DFT results

Crystal  Symmetry  Method  Remark  Formation energy referenced to the I-42m phases of Ag2HgSiS4 and Cu2HgSiS4 [meV per atom]
Ag1 Cu1 Hg1 S4 Si1  I-4  DFT-HSE06  doubtful: it includes the strain energy of another functional's geometry  4.620